First-principles data

Q: What does LAK + Boltzmann transport with a constant mean free path give for Ca5Au3 (I4/mcm) (r2SCAN structure) (remark: not checked against measurements)?
A: The transverse Lorentz-force magnetoresistance Δρ/ρ (mean over three axes, B × MFP = 100 T nm) is 6.7 %, the transverse Lorentz-force magnetoresistance Δρ/ρ (mean over three axes, B × MFP = 1000 T nm) is 110 %, the orbital LMR at B × MFP = 100 T nm (mean of three axes) is 3.7 % and the orbital LMR at B × MFP = 1000 T nm (mean of three axes) is 44 %.

Q: What does LAK + Boltzmann transport with a constant mean free path give for Y4Co3Ga16 (P4/mmm) (r2SCAN structure) (remark: not checked against measurements)?
A: The transverse Lorentz-force magnetoresistance Δρ/ρ (mean over three axes, B × MFP = 100 T nm) is 2.2 %, the transverse Lorentz-force magnetoresistance Δρ/ρ (mean over three axes, B × MFP = 1000 T nm) is 73 %, the orbital LMR at B × MFP = 100 T nm (mean of three axes) is 1.6 % and the orbital LMR at B × MFP = 1000 T nm (mean of three axes) is 34 %.

Task: estimate the r²SCAN + Boltzmann transport with a constant mean free path result for PtPb4 (P4/nbm) (r2SCAN structure) (remark: not checked against measurements).
Answer: transverse Lorentz-force magnetoresistance Δρ/ρ (mean over three axes, B × MFP = 100 T nm) 5.5 %, transverse Lorentz-force magnetoresistance Δρ/ρ (mean over three axes, B × MFP = 1000 T nm) 100 %, orbital LMR at B × MFP = 100 T nm (mean of three axes) 2.9 % and orbital LMR at B × MFP = 1000 T nm (mean of three axes) 33 %

Q: What does r²SCAN + Boltzmann transport with a constant mean free path give for Zr3O (R-3c) (r2SCAN structure) (remark: not checked against measurements)?
A: The transverse Lorentz-force magnetoresistance Δρ/ρ (mean over three axes, B × MFP = 100 T nm) is 2.7 %, the transverse Lorentz-force magnetoresistance Δρ/ρ (mean over three axes, B × MFP = 1000 T nm) is 71 %, the orbital LMR at B × MFP = 100 T nm (mean of three axes) is 1.0 % and the orbital LMR at B × MFP = 1000 T nm (mean of three axes) is 14 %.

Q: What does PBEsol + Boltzmann transport with a constant mean free path give for Ni3Sn (Pmmn) (r2SCAN structure, axes a < c < b) (remark: not checked against measurements)?
A: The transverse Lorentz-force magnetoresistance Δρ/ρ (mean over three axes, B × MFP = 100 T nm) is 1.2 %, the transverse Lorentz-force magnetoresistance Δρ/ρ (mean over three axes, B × MFP = 1000 T nm) is 29 %, the orbital LMR at B × MFP = 100 T nm (mean of three axes) is 0.89 % and the orbital LMR at B × MFP = 1000 T nm (mean of three axes) is 18 %.

Task: estimate the HSE06 + Boltzmann transport with a constant mean free path result for CaNiGeH (P4/nmm) (r2SCAN structure) (remark: not checked against measurements).
Answer: transverse Lorentz-force magnetoresistance Δρ/ρ (mean over three axes, B × MFP = 100 T nm) 1.2 %, transverse Lorentz-force magnetoresistance Δρ/ρ (mean over three axes, B × MFP = 1000 T nm) 57 %, orbital LMR at B × MFP = 100 T nm (mean of three axes) 0.079 % and orbital LMR at B × MFP = 1000 T nm (mean of three axes) 2.3 %

Q: What does HSE06 + Boltzmann transport with a constant mean free path give for LaNi (Cmcm) (r2SCAN structure, axes a < c < b) (remark: not checked against measurements)?
A: The transverse Lorentz-force magnetoresistance Δρ/ρ (mean over three axes, B × MFP = 100 T nm) is 1.2 %, the transverse Lorentz-force magnetoresistance Δρ/ρ (mean over three axes, B × MFP = 1000 T nm) is 28 %, the orbital LMR at B × MFP = 100 T nm (mean of three axes) is 0.75 % and the orbital LMR at B × MFP = 1000 T nm (mean of three axes) is 18 %.

Q: What does r²SCAN + Boltzmann transport with a constant mean free path give for Au2Ga (Cmc21) (r2SCAN structure, axes a < c < b) (remark: not checked against measurements)?
A: The transverse Lorentz-force magnetoresistance Δρ/ρ (mean over three axes, B × MFP = 100 T nm) is 3.9 %, the transverse Lorentz-force magnetoresistance Δρ/ρ (mean over three axes, B × MFP = 1000 T nm) is 97 %, the orbital LMR at B × MFP = 100 T nm (mean of three axes) is 2.0 % and the orbital LMR at B × MFP = 1000 T nm (mean of three axes) is 34 %.

Task: estimate the PBEsol + Boltzmann transport with a constant mean free path result for Bi7Cu4S12 (C2/m) (r2SCAN structure, axes b < c < a) (remark: not checked against measurements).
Answer: transverse Lorentz-force magnetoresistance Δρ/ρ (mean over three axes, B × MFP = 100 T nm) 1.8 %, transverse Lorentz-force magnetoresistance Δρ/ρ (mean over three axes, B × MFP = 1000 T nm) 55 %, orbital LMR at B × MFP = 100 T nm (mean of three axes) 0.92 % and orbital LMR at B × MFP = 1000 T nm (mean of three axes) 20 %

Task: estimate the HSE06 + Boltzmann transport with a constant mean free path result for CsK2 (P63/mmc) (r2SCAN structure) (remark: not checked against measurements).
Answer: transverse Lorentz-force magnetoresistance Δρ/ρ (mean over three axes, B × MFP = 100 T nm) 6.0 %, transverse Lorentz-force magnetoresistance Δρ/ρ (mean over three axes, B × MFP = 1000 T nm) 110 %, orbital LMR at B × MFP = 100 T nm (mean of three axes) 3.0 % and orbital LMR at B × MFP = 1000 T nm (mean of three axes) 38 %

Q: What does LAK + Boltzmann transport with a constant mean free path give for Pd5GaP (P4/mmm) (r2SCAN structure) (remark: not checked against measurements; the lattice has imaginary phonons at 295 K in one or more functionals)?
A: The transverse Lorentz-force magnetoresistance Δρ/ρ (mean over three axes, B × MFP = 100 T nm) is 0.86 %, the transverse Lorentz-force magnetoresistance Δρ/ρ (mean over three axes, B × MFP = 1000 T nm) is 35 %, the orbital LMR at B × MFP = 100 T nm (mean of three axes) is 0.23 % and the orbital LMR at B × MFP = 1000 T nm (mean of three axes) is 8.6 %.

Q: What does PBEsol + Boltzmann transport with a constant mean free path give for La5Cu4P4O4Cl2 (I4/mmm) (r2SCAN structure) (remark: not checked against measurements)?
A: The transverse Lorentz-force magnetoresistance Δρ/ρ (mean over three axes, B × MFP = 100 T nm) is 5.9 %, the transverse Lorentz-force magnetoresistance Δρ/ρ (mean over three axes, B × MFP = 1000 T nm) is 140 %, the orbital LMR at B × MFP = 100 T nm (mean of three axes) is 0.14 % and the orbital LMR at B × MFP = 1000 T nm (mean of three axes) is 0.89 %.

Q: What does LAK + Boltzmann transport with a constant mean free path give for La4Pb3 (I-43d) (r2SCAN structure) (remark: not checked against measurements; its Fermi surface is small, so slight doping could change this greatly; it has a gap, or nearly one, in some functional, so may be no metal)?
A: The transverse Lorentz-force magnetoresistance Δρ/ρ (mean over three axes, B × MFP = 100 T nm) is 10 %, the transverse Lorentz-force magnetoresistance Δρ/ρ (mean over three axes, B × MFP = 1000 T nm) is 310 %, the orbital LMR at B × MFP = 100 T nm (mean of three axes) is 1.6 % and the orbital LMR at B × MFP = 1000 T nm (mean of three axes) is 11 %.

Task: estimate the r²SCAN + Boltzmann transport with a constant mean free path result for La3Ru8B6 (Fmmm) (r2SCAN structure, axes a < b < c) (remark: not checked against measurements).
Answer: transverse Lorentz-force magnetoresistance Δρ/ρ (mean over three axes, B × MFP = 100 T nm) 3.6 %, transverse Lorentz-force magnetoresistance Δρ/ρ (mean over three axes, B × MFP = 1000 T nm) 66 %, orbital LMR at B × MFP = 100 T nm (mean of three axes) 1.4 % and orbital LMR at B × MFP = 1000 T nm (mean of three axes) 18 %

Task: estimate the r²SCAN + spin-orbit coupling + Boltzmann transport with a constant mean free path result for LuNiGe3 (Cmmm) (r2SCAN structure, axes c < a < b) (remark: not checked against measurements).
Answer: transverse Lorentz-force magnetoresistance Δρ/ρ (mean over three axes, B × MFP = 100 T nm) 2.3 %, transverse Lorentz-force magnetoresistance Δρ/ρ (mean over three axes, B × MFP = 1000 T nm) 62 %, orbital LMR at B × MFP = 100 T nm (mean of three axes) 0.79 % and orbital LMR at B × MFP = 1000 T nm (mean of three axes) 15 %

Q: What does LAK + Boltzmann transport with a constant mean free path give for BaIn2 (Imma) (r2SCAN structure, axes a < b < c) (remark: not checked against measurements)?
A: The transverse Lorentz-force magnetoresistance Δρ/ρ (mean over three axes, B × MFP = 100 T nm) is 4.5 %, the transverse Lorentz-force magnetoresistance Δρ/ρ (mean over three axes, B × MFP = 1000 T nm) is 160 %, the orbital LMR at B × MFP = 100 T nm (mean of three axes) is 1.9 % and the orbital LMR at B × MFP = 1000 T nm (mean of three axes) is 28 %.

Task: estimate the LAK + Boltzmann transport with a constant mean free path result for Sc2Ru12P7 (P-6) (r2SCAN structure) (remark: not checked against measurements).
Answer: transverse Lorentz-force magnetoresistance Δρ/ρ (mean over three axes, B × MFP = 100 T nm) 2.0 %, transverse Lorentz-force magnetoresistance Δρ/ρ (mean over three axes, B × MFP = 1000 T nm) 54 %, orbital LMR at B × MFP = 100 T nm (mean of three axes) 1.1 % and orbital LMR at B × MFP = 1000 T nm (mean of three axes) 25 %

Q: What does HSE06 + Boltzmann transport with a constant mean free path give for YPt2Si2 (P4/nmm) (r2SCAN structure) (remark: not checked against measurements)?
A: The transverse Lorentz-force magnetoresistance Δρ/ρ (mean over three axes, B × MFP = 100 T nm) is 2.5 %, the transverse Lorentz-force magnetoresistance Δρ/ρ (mean over three axes, B × MFP = 1000 T nm) is 54 %, the orbital LMR at B × MFP = 100 T nm (mean of three axes) is 1.1 % and the orbital LMR at B × MFP = 1000 T nm (mean of three axes) is 15 %.

Task: estimate the PBEsol + Boltzmann transport with a constant mean free path result for AgCd (Pm-3m) (r2SCAN structure) (remark: not checked against measurements; the lattice has imaginary phonons at 295 K in one or more functionals).
Answer: transverse Lorentz-force magnetoresistance Δρ/ρ (mean over three axes, B × MFP = 100 T nm) 0.76 %, transverse Lorentz-force magnetoresistance Δρ/ρ (mean over three axes, B × MFP = 1000 T nm) 18 %, orbital LMR at B × MFP = 100 T nm (mean of three axes) 0.18 % and orbital LMR at B × MFP = 1000 T nm (mean of three axes) 6.6 %

Task: estimate the HSE06 + Boltzmann transport with a constant mean free path result for Zr2Ir (I4/mcm) (r2SCAN structure) (remark: not checked against measurements; the lattice has imaginary phonons at 295 K in one or more functionals).
Answer: transverse Lorentz-force magnetoresistance Δρ/ρ (mean over three axes, B × MFP = 100 T nm) 1.6 %, transverse Lorentz-force magnetoresistance Δρ/ρ (mean over three axes, B × MFP = 1000 T nm) 42 %, orbital LMR at B × MFP = 100 T nm (mean of three axes) 0.82 % and orbital LMR at B × MFP = 1000 T nm (mean of three axes) 13 %

Q: What does HSE06 + Boltzmann transport with a constant mean free path give for B2 CaCd (Pm-3m) (r2SCAN structure) (remark: not checked against measurements)?
A: The transverse Lorentz-force magnetoresistance Δρ/ρ (mean over three axes, B × MFP = 100 T nm) is 1.8 %, the transverse Lorentz-force magnetoresistance Δρ/ρ (mean over three axes, B × MFP = 1000 T nm) is 31 %, the orbital LMR at B × MFP = 100 T nm (mean of three axes) is 0.39 % and the orbital LMR at B × MFP = 1000 T nm (mean of three axes) is 6.1 %.

Task: estimate the HSE06 + Boltzmann transport with a constant mean free path result for alpha-BaAl2Ge2 (r2SCAN structure, axes b < a < c) (remark: not checked against measurements; its Fermi surface is small, so slight doping could change this greatly).
Answer: transverse Lorentz-force magnetoresistance Δρ/ρ (mean over three axes, B × MFP = 100 T nm) 5.5 %, transverse Lorentz-force magnetoresistance Δρ/ρ (mean over three axes, B × MFP = 1000 T nm) 300 %, orbital LMR at B × MFP = 100 T nm (mean of three axes) 0.51 % and orbital LMR at B × MFP = 1000 T nm (mean of three axes) 3.6 %

Q: What does r²SCAN + spin-orbit coupling + Boltzmann transport with a constant mean free path give for Mo5Ge3C (P63/mcm) (r2SCAN structure) (remark: not checked against measurements)?
A: The transverse Lorentz-force magnetoresistance Δρ/ρ (mean over three axes, B × MFP = 100 T nm) is 2.1 %, the transverse Lorentz-force magnetoresistance Δρ/ρ (mean over three axes, B × MFP = 1000 T nm) is 59 %, the orbital LMR at B × MFP = 100 T nm (mean of three axes) is 0.90 % and the orbital LMR at B × MFP = 1000 T nm (mean of three axes) is 18 %.

Q: What does PBEsol + Boltzmann transport with a constant mean free path give for C15 Laves phase BaPd2 (r2SCAN structure) (remark: not checked against measurements)?
A: The transverse Lorentz-force magnetoresistance Δρ/ρ (mean over three axes, B × MFP = 100 T nm) is 2.1 %, the transverse Lorentz-force magnetoresistance Δρ/ρ (mean over three axes, B × MFP = 1000 T nm) is 110 %, the orbital LMR at B × MFP = 100 T nm (mean of three axes) is 0.36 % and the orbital LMR at B × MFP = 1000 T nm (mean of three axes) is 5.7 %.

Task: estimate the r²SCAN + Boltzmann transport with a constant mean free path result for SrIrIn2 (Cmcm) (r2SCAN structure, axes a < c < b) (remark: not checked against measurements).
Answer: transverse Lorentz-force magnetoresistance Δρ/ρ (mean over three axes, B × MFP = 100 T nm) 2.3 %, transverse Lorentz-force magnetoresistance Δρ/ρ (mean over three axes, B × MFP = 1000 T nm) 53 %, orbital LMR at B × MFP = 100 T nm (mean of three axes) 0.81 % and orbital LMR at B × MFP = 1000 T nm (mean of three axes) 16 %

Q: What does HSE06 + Boltzmann transport with a constant mean free path give for Pt3Ge2 (Cmcm) (r2SCAN structure, axes a < c < b) (remark: not checked against measurements)?
A: The transverse Lorentz-force magnetoresistance Δρ/ρ (mean over three axes, B × MFP = 100 T nm) is 1.6 %, the transverse Lorentz-force magnetoresistance Δρ/ρ (mean over three axes, B × MFP = 1000 T nm) is 39 %, the orbital LMR at B × MFP = 100 T nm (mean of three axes) is 1.1 % and the orbital LMR at B × MFP = 1000 T nm (mean of three axes) is 23 %.

Q: What does LAK + Boltzmann transport with a constant mean free path give for CuBi (Pmma) (r2SCAN structure, axes b < a < c) (remark: not checked against measurements; without dispersion, so weakly bound layers or chains may lie too far apart)?
A: The transverse Lorentz-force magnetoresistance Δρ/ρ (mean over three axes, B × MFP = 100 T nm) is 3.8 %, the transverse Lorentz-force magnetoresistance Δρ/ρ (mean over three axes, B × MFP = 1000 T nm) is 71 %, the orbital LMR at B × MFP = 100 T nm (mean of three axes) is 1.7 % and the orbital LMR at B × MFP = 1000 T nm (mean of three axes) is 22 %.

Q: What does r²SCAN + spin-orbit coupling + Boltzmann transport with a constant mean free path give for Ti3AuH3 (Pm-3n) (r2SCAN structure) (remark: not checked against measurements)?
A: The transverse Lorentz-force magnetoresistance Δρ/ρ (mean over three axes, B × MFP = 100 T nm) is 1.3 %, the transverse Lorentz-force magnetoresistance Δρ/ρ (mean over three axes, B × MFP = 1000 T nm) is 38 %, the orbital LMR at B × MFP = 100 T nm (mean of three axes) is 0.20 % and the orbital LMR at B × MFP = 1000 T nm (mean of three axes) is 2.4 %.

Task: estimate the LAK + Boltzmann transport with a constant mean free path result for CrB-type ZrAl (Cmcm) (r2SCAN structure, axes a < c < b) (remark: not checked against measurements).
Answer: transverse Lorentz-force magnetoresistance Δρ/ρ (mean over three axes, B × MFP = 100 T nm) 0.74 %, transverse Lorentz-force magnetoresistance Δρ/ρ (mean over three axes, B × MFP = 1000 T nm) 26 %, orbital LMR at B × MFP = 100 T nm (mean of three axes) 0.42 % and orbital LMR at B × MFP = 1000 T nm (mean of three axes) 11 %

Task: estimate the LAK + Boltzmann transport with a constant mean free path result for Nb2C (P-3m1) (r2SCAN structure) (remark: not checked against measurements; the lattice has imaginary phonons at 295 K in one or more functionals).
Answer: transverse Lorentz-force magnetoresistance Δρ/ρ (mean over three axes, B × MFP = 100 T nm) 2.2 %, transverse Lorentz-force magnetoresistance Δρ/ρ (mean over three axes, B × MFP = 1000 T nm) 82 %, orbital LMR at B × MFP = 100 T nm (mean of three axes) 1.6 % and orbital LMR at B × MFP = 1000 T nm (mean of three axes) 44 %

Task: estimate the r²SCAN + Boltzmann transport with a constant mean free path result for B2 ScRu (r2SCAN structure) (remark: not checked against measurements).
Answer: transverse Lorentz-force magnetoresistance Δρ/ρ (mean over three axes, B × MFP = 100 T nm) 0.81 %, transverse Lorentz-force magnetoresistance Δρ/ρ (mean over three axes, B × MFP = 1000 T nm) 21 %, orbital LMR at B × MFP = 100 T nm (mean of three axes) 0.17 % and orbital LMR at B × MFP = 1000 T nm (mean of three axes) 5.5 %

Q: What does r²SCAN + spin-orbit coupling + Boltzmann transport with a constant mean free path give for Pd3Pb2As (Cmc21) (r2SCAN structure, axes c < b < a) (remark: not checked against measurements)?
A: The transverse Lorentz-force magnetoresistance Δρ/ρ (mean over three axes, B × MFP = 100 T nm) is 1.9 %, the transverse Lorentz-force magnetoresistance Δρ/ρ (mean over three axes, B × MFP = 1000 T nm) is 47 %, the orbital LMR at B × MFP = 100 T nm (mean of three axes) is 0.60 % and the orbital LMR at B × MFP = 1000 T nm (mean of three axes) is 11 %.